First-principles data

r²SCAN run on orthorhombic Ti4C3 (Cmmm, orthorhombic) finished: modulus of rigidity (G) = 148 GPa, modulus of elasticity in tension = 359 GPa
r2SCAN+rVV10 run on rhombohedral Pb4Sb2Te7 (R-3m, rhombohedral) finished: modulus of rigidity (G) = 23 GPa, modulus of elasticity in tension = 57 GPa
r2SCAN+rVV10 run on monoclinic ordered AgAlTe1.5Se0.5 (C2, monoclinic) finished: modulus of rigidity (G) = 17 GPa, modulus of elasticity in tension = 46 GPa
r²SCAN run on rhombohedral LiNbTeO6 (R3, rhombohedral) finished: modulus of rigidity (G) = 103 GPa, modulus of elasticity in tension = 240 GPa
r²SCAN run on triclinic BaGa2GeS6 (P1, triclinic) finished: modulus of rigidity (G) = 17 GPa, modulus of elasticity in tension = 44 GPa
r²SCAN run on tetragonal CuIn3P2S2 (P-4m2, tetragonal) finished: modulus of rigidity (G) = 30 GPa, modulus of elasticity in tension = 78 GPa
r²SCAN run on tetragonal HfSiAs (P4/nmm, tetragonal) finished: modulus of rigidity (G) = 87 GPa, modulus of elasticity in tension = 213 GPa
r²SCAN run on orthorhombic Mg2Rh3Si (Cmmm, orthorhombic) finished: modulus of rigidity (G) = 89 GPa, modulus of elasticity in tension = 226 GPa